First-principles data

At the RPBE on r2SCAN geometries level, the recoil ejection of CuO from the surface of clean Cu(111) surface after addition of 6.1 O/nm² (kick along the outward normal to the group CuO as a whole with ligands that it shared with its neighbours, which has 9 Cu-Cu and 2 O-Cu bonds to the surface and whose Cu lies 1.13 Å below the highest atom, 0.66 nm² cell at 0 K) (remark: the same calculation in r2SCAN missed its lab check on differences between elements' cohesive energies) shows a ΔE for removal of neutral CuO to infinity (all atoms frozen) of 4.38 eV. According to HSE06 on r2SCAN geometries, the recoil ejection of Cl from the surface of clean Ge(100)-p(2×2) buckled-dimer surface after addition of 3.1 Cl atoms per nm² (kick along the outward normal to the Cl atom, which has 1 Cl-Ge bond to the surface and is outermost, 1.28 nm² cell at 0 K) (remark: the same calculation in r2SCAN missed its lab check on differences between elements' cohesive energies) has a frozen-geometry removal energy E_rem of neutral Cl of 3.58 eV. At the PBEsol on r2SCAN geometries level, the recoil ejection of SiCl from the surface of Si0.5Ge0.5(100) (2×1), H-capped on every dimer atom, with 1.6 nm⁻² of the H exchanged for Cl (kick along the outward normal to the group SiCl as a whole, which has 3 Si-Ge bonds to the surface and whose Si lies 1.94 Å below the highest atom, 1.22 nm² cell at 0 K) (remark: not checked against measurements) shows a ΔE for removal of neutral SiCl to infinity (all atoms frozen) of 5.81 eV. According to r2SCAN+rVV10 on r2SCAN geometries, the recoil ejection of N from the surface of bare β-Mo2N(001) (kick along the outward normal to the N atom, which has 5 N-Mo bonds to the surface and is outermost, 1.44 nm² cell at 0 K) (remark: not checked against measurements) has a frozen-geometry removal energy E_rem of neutral N of 8.39 eV. According to r2SCAN+rVV10 on r2SCAN geometries, the recoil ejection of HfCl from the surface of bare a-HfO2 modified by 2:1 Cl-for-O replacement (0.8/nm²) (kick along the outward normal to the group HfCl as a whole with ligands that it shared with its neighbours, which has 5 Hf-O and 1 Cl-Hf bonds to the surface and whose Hf lies 1.50 Å below the highest atom, 1.19 nm² cell at 0 K) (remark: not checked against measurements; a learned potential made the glass) has a ΔE for removal of neutral HfCl to infinity (all atoms frozen) of 20.94 eV. According to r²SCAN, the recoil ejection of F from the surface of initially bare Ru(0001), then modified (added F: 1.3 per nm²) (kick along the outward normal to the F atom, which has 3 F-Ru bonds to the surface and is outermost, 0.76 nm² cell at 0 K) (remark: this method missed its lab check on differences between elements' cohesive energies) has a frozen-geometry removal energy E_rem of neutral F of 4.17 eV. At the r²SCAN level, the recoil ejection of AlCl from the surface of clean Al(111) surface after addition of 4.8 Cl/nm² (kick along the outward normal to the group fragment of 1 Al and 1 Cl as a whole with ligands that it shared with its neighbours, which has 9 Al-Al and 1 Cl-Al bonds to the surface and whose Al lies 5.60 Å below the highest atom, 0.83 nm² cell at 0 K) (remark: this method missed its lab check on differences between elements' cohesive energies) shows a frozen-atom removal energy (to take neutral fragment of 1 Al and 1 Cl far away with every atom frozen) of 5.09 eV. According to PBEsol on r2SCAN geometries, the recoil ejection of SO2 from the surface of O-modified monolayer MoS2 (5.7 O/nm²) (kick along the outward normal to the group SO2 as a whole, which has 2 S-O and 1 S-Mo bonds to the surface and whose S lies 1.18 Å below the highest atom, 1.40 nm² cell at 0 K) (remark: not checked against measurements) has a ΔE for removal of neutral SO2 to infinity (all atoms frozen) of 5.39 eV. At the HSE06 on r2SCAN geometries level, the recoil ejection of Si from the surface of a-Si3N4 with NH2 and NH (reconstructed) + 3.4 HF nm⁻² (kick along the outward normal to the Si atom and not to its ligands, which has 3 Si-N and 1 Si-F bonds to the surface or its ligands and lies 2.02 Å below the highest atom, 1.16 nm² cell at 0 K) (remark: not checked against measurements; a learned potential made the glass) shows a frozen-geometry removal energy E_rem of neutral Si of 19.16 eV. At the HSE06 on r2SCAN geometries level, the recoil ejection of InF from the surface of fluorinated C-type In2O3(111) with 3.4 bridging F per nm² (kick along the outward normal to the group InF as a whole with ligands that it shared with its neighbours, which has 3 In-O, 2 In-F and 2 F-In bonds to the surface and whose In lies 1.50 Å below the highest atom, 1.78 nm² cell at 0 K) (remark: not checked against measurements) shows a ΔE for removal of neutral InF to infinity (all atoms frozen) of 9.91 eV. At the PBEsol on r2SCAN geometries level, the recoil ejection of W from the surface of initially bare W(110), then modified (added H: 4.7 per nm²) (kick along the outward normal to the W atom, which has 10 W-W and 2 W-H bonds to the surface and lies 1.11 Å below the highest atom, 0.85 nm² cell at 0 K) (remark: the same calculation in r2SCAN missed its lab check on differences between elements' cohesive energies; the free atom's calculated spin isn't the real one's) shows a frozen-geometry removal energy E_rem of neutral W of 11.58 eV. At the r²SCAN level, the recoil ejection of SiCl3 from the surface of α-quartz SiO2(0001) with 9.7 geminal silanols per nm², 9.7 per nm² of which had OH swapped for Cl (kick along the outward normal to the group SiCl3 as a whole, which has 1 Si-O bond to the surface and whose Si lies 1.94 Å below the highest atom, 1.44 nm² cell at 0 K) (remark: not checked against measurements) shows a ΔE for removal of neutral SiCl3 to infinity (all atoms frozen) of 5.38 eV. At the RPBE on r2SCAN geometries level, the recoil ejection of Br from the surface of initially bare amorphous InGaZnO4, then modified (added HBr: 0.9 per nm²) (kick along the outward normal to the Br atom, which has 2 Br-Zn bonds to the surface and is outermost, 1.16 nm² cell at 0 K) (remark: not checked against measurements; not converged with the k-mesh; a learned potential made the glass) shows a frozen-geometry removal energy E_rem of neutral Br of 3.57 eV. At the RPBE on r2SCAN geometries level, the recoil ejection of N from the surface of AlN(0001) at an F coverage of 3/4 relative to the outermost Al atoms (kick along the outward normal to the N atom, which has 4 N-Al bonds to the surface and lies 2.23 Å below the highest atom, 1.00 nm² cell at 0 K) (remark: not checked against measurements) shows a frozen-geometry removal energy E_rem of neutral N of 10.31 eV. At the PBEsol on r2SCAN geometries level, the recoil ejection of SiHCl2 from the surface of H-covered Si(111) (one H on each first-layer Si) after incorporating 5.2 HCl units per nm² of surface (kick along the outward normal to the group SiHCl2 as a whole, which has 1 Si-Si bond to the surface and whose Si lies 2.82 Å below the highest atom, 1.15 nm² cell at 0 K) (remark: the same calculation in r2SCAN missed its lab check on differences between elements' cohesive energies) shows a ΔE for removal of neutral SiHCl2 to infinity (all atoms frozen) of 3.04 eV. According to r²SCAN, the recoil ejection of NH from the surface of GaN(10-10), with one OH on each top Ga and one H on each top N (kick along the outward normal to the group NH as a whole, which has 3 N-Ga bonds to the surface and whose N lies 2.22 Å below the highest atom, 0.99 nm² cell at 0 K) (remark: not checked against measurements) has a ΔE for removal of neutral NH to infinity (all atoms frozen) of 6.57 eV. At the RPBE on r2SCAN geometries level, the recoil ejection of F from the surface of initially bare cubic TaN(100), then modified (added F: 1.3 per nm²) (kick along the outward normal to the F atom, which has 1 F-Ta bond to the surface and is outermost, 0.77 nm² cell at 0 K) (remark: not checked against measurements) shows a frozen-geometry removal energy E_rem of neutral F of 5.82 eV. According to r2SCAN+rVV10 on r2SCAN geometries, the recoil ejection of F from the surface of Mo(110), with half a layer of O in threefold hollows (2×1), then modified (added F: 7.2 per nm²) (kick along the outward normal to the F atom, which has 3 F-Mo bonds to the surface and lies 0.02 Å below the highest atom, 1.12 nm² cell at 0 K) (remark: the same calculation in r2SCAN missed its lab check on differences between elements' cohesive energies) has a frozen-geometry removal energy E_rem of neutral F of 4.99 eV. At the r²SCAN level, the recoil ejection of MgF from the surface of initially bare MgO(100), then modified (O replaced by 2 F: 11.4 per nm²) (kick along the outward normal to the group MgF as a whole with ligands that it shared with its neighbours, which has 4 Mg-F and 1 F-Mg bonds to the surface and whose Mg lies 0.45 Å below the highest atom, 1.41 nm² cell at 0 K) (remark: not checked against measurements) shows a ΔE for removal of neutral MgF to infinity (all atoms frozen) of 10.69 eV. At the r2SCAN+rVV10 on r2SCAN geometries level, the recoil ejection of Ti from the surface of initially clean TiN(100) with 22.4 O atoms added per nm² (kick along the outward normal to the Ti atom, which has 5 Ti-O bonds to the surface and lies 2.15 Å below the highest atom, 0.71 nm² cell at 0 K) (remark: not checked against measurements; the free atom's calculated spin isn't the real one's) shows a frozen-geometry removal energy E_rem of neutral Ti of 14.82 eV. At the RPBE on r2SCAN geometries level, the recoil ejection of AlCl2 from the surface of initially unterminated α-Al2O3(0001) carrying O-to-2 Cl replacements at 5.1 per nm² (kick along the outward normal to the group AlCl2 as a whole, which has 2 Al-Cl bonds to the surface and whose Al lies 1.59 Å below the highest atom, 1.37 nm² cell at 0 K) (remark: not checked against measurements) shows a ΔE for removal of neutral AlCl2 to infinity (all atoms frozen) of 4.51 eV. According to PBEsol on r2SCAN geometries, the recoil ejection of Ga from the surface of In0.5Ga0.5As(110) surface without adsorbates (kick 25° from the outward normal at a random open azimuth to the Ga atom, which has 3 Ga-As bonds to the surface and lies 0.84 Å below the highest atom, 1.46 nm² cell at 0 K) (remark: not checked against measurements) has a frozen-geometry removal energy E_rem of neutral Ga of 6.08 eV.